Simulation summary

1. cubic Cu3PdN (space group Pm-3m): r2SCAN meta-GGA density of states within about 0.4 eV of the Fermi level 0.108 states/eV per atom
2. monoclinic Sn6InCu3Au2 (space group Cm), neutral copper vacancy (VCu) (next to 1 Au, 1 Cu and 6 Sn), calculated in a cell of 36 atoms: HSE06 hybrid DFT density of states within about 0.4 eV of the Fermi level 0.307 states/eV per atom
3. Sc3Pd2Cu (space group P4/mmm): r2SCAN meta-GGA density of states within about 0.4 eV of the Fermi level 0.637 states/eV per atom
4. rhombohedral Mn3CrTe8 (space group R-3m): rVV10 density of states within about 0.4 eV of the Fermi level 0.502 states/eV per atom, spin polarisation near the Fermi level 16.16 %, shear modulus (Hill average) 12.40 GPa, Young's modulus (Hill average) 32.93 GPa, elastic constant C11 63.43 GPa, elastic constant C12 19.20 GPa
5. Pt2BiTe3 (space group P-3m1), neutral Te-on-Bi antisite, 36-atom cell: AM05 density of states within about 0.4 eV of the Fermi level 0.425 states/eV per atom
6. orthorhombic Mo3W4Ta (space group Pmmm): HSE06 hybrid DFT density of states within about 0.4 eV of the Fermi level 0.336 states/eV per atom
7. Rh3Al (space group P4/mbm): HISS density of states within about 0.4 eV of the Fermi level 0.458 states/eV per atom
8. Fe5Ag4Ni (space group Pmmm): GAM density of states within about 0.4 eV of the Fermi level 0.862 states/eV per atom, spin polarisation near the Fermi level -69.37 %, largest spin moment on one atom 2.988 μB